DFT results

Q: What does r²SCAN give for the Ru-B pair (Ru on Cu's site and interstitial B) in Cu (Fm-3m) (108-site supercell) (remark: not checked against measurements; the lone B has another site of nearly the same energy; only an order of magnitude, with no vibrational entropy)?
A: The common logarithm of the equilibrium pair formation constant at 100 °C (pairs over the product of unbound solutes, each normalised per host atom, at infinite dilution) is 12.4 and the common logarithm of the equilibrium pair formation constant at 400 °C (pairs over the product of unbound solutes, each normalised per host atom, at infinite dilution) is 7.2.